Crystal	Case	Method	Remark	Result
gaseous FSO3H	name: fluorosulfonic acid	G0W0@ωB97X-D3(BJ)//ωB97X-D3(BJ)	not checked against measurements	BE of occupied level 10 (levels counted from the highest, degeneracies grouped) 21.4 eV; BE of occupied level 11 (levels counted from the highest, degeneracies grouped) 23.6 eV; BE of occupied level 12 (levels counted from the highest, degeneracies grouped) 33.2 eV; BE of occupied level 13 (levels counted from the highest, degeneracies grouped) 34.1 eV; BE of occupied level 14 (levels counted from the highest, degeneracies grouped) 36.3 eV; BE of occupied level 15 (levels counted from the highest, degeneracies grouped) 40.4 eV
gaseous nPrSH	name: 1-propanethiol	G0W0@ωB97X-D3(BJ)//ωB97X-D3(BJ)	not checked against measurements	BE of occupied level 10 (levels counted from the highest, degeneracies grouped) 21.4 eV; BE of occupied level 11 (levels counted from the highest, degeneracies grouped) 23.5 eV; BE of occupied level 12 (levels counted from the highest, degeneracies grouped) 25.7 eV